DFT results

Compound, Symmetry, System, Theory, Result, lab value
TlNa3Rb2Se4, "P42/nnm, no. 134", nonmagnetic calculation, r2SCAN+rVV10, density 4.18 g/cm³; cohesive energy 2.92 eV/atom, -
Be2YbP2, "P-3m1, no. 164", nonmagnetic calculation, r²SCAN, density 5.43 g/cm³; cohesive energy 4.17 eV/atom; states at Fermi level 0.29 per eV per atom, -
CrCoLa2O6, "P-1, no. 2", -, r2SCAN+U, density 6.77 g/cm³, -
Na5InS4, C2, -, r²SCAN, density 2.39 g/cm³; cohesive energy 3.15 eV/atom, -
Li5ON, "P63/mmc, no. 194", -, r²SCAN, density 1.84 g/cm³; energy above competing phases 35 meV/atom; cohesive energy 3.29 eV/atom, -
OsTe2, "Pa-3, no. 205", -, r2SCAN+rVV10, density 11.19 g/cm³; energy above competing phases -150 meV/atom; cohesive energy 4.68 eV/atom; states at Fermi level 0.02 per eV per atom, -
Zr2ScBr2Cl5, "P1, no. 1", -, r2SCAN+rVV10, density 3.67 g/cm³; energy above competing phases 14 meV/atom; cohesive energy 4.64 eV/atom, -
MnSe2O5, "Pbcn, no. 60", -, r2SCAN+U, density 4.22 g/cm³; energy above competing phases -22 meV/atom, "density = 4.2 g/cm³ (ZnSe2O5 type, single crystal)"
Ni3MgCa2, "P63/mmc, no. 194", -, r2SCAN+rVV10, density 4.55 g/cm³; energy above competing phases 92 meV/atom; cohesive energy 3.52 eV/atom; states at Fermi level 0.54 per eV per atom, -
VCoLi2O4, "Pc, no. 7", -, r2SCAN+rVV10, density 3.64 g/cm³; energy above competing phases 97 meV/atom; cohesive energy 5.23 eV/atom, -
Cs2HgPb, Cmcm, -, GGA-PBE, density 5.55 g/cm³; cohesive energy 1.37 eV/atom, -
Bi2YO4Cl, "P4/mmm, no. 123", -, r2SCAN+rVV10, density 7.66 g/cm³; energy above competing phases -88 meV/atom; cohesive energy 5.07 eV/atom, -
CaBeB4H16, "P-4, no. 81", -, r2SCAN+rVV10, density 1.01 g/cm³; cohesive energy 3.35 eV/atom, -
PaOBrF2, "Pnma, no. 62", -, r2SCAN+rVV10, density 7.07 g/cm³; cohesive energy 6.01 eV/atom, -
CeOF2, "P212121, no. 19", -, r²SCAN, density 6.36 g/cm³; energy above competing phases 17 meV/atom; cohesive energy 6.02 eV/atom, -
monoclinic CsSnCl3, P21/c, -, r²SCAN, density 3.36 g/cm³; energy above competing phases -27 meV/atom; cohesive energy 3.23 eV/atom, "density = 3.45 g/cm³ (monoclinic, single crystal, directly measured density)"